Simulation summary

Task: estimate the r2SCAN meta-GGA result for vacancy-trapped oxygen in W in Im$\bar{3}$m (O at a site neighboring 5 W).
Answer: O LVM energy (lowest of 3 modes, fixed host) 41 meV, energy quantum of the second-highest of the three localised oxygen vibrations with the host held fixed 41 meV and ħω_max of the three O modes (fixed host) 63 meV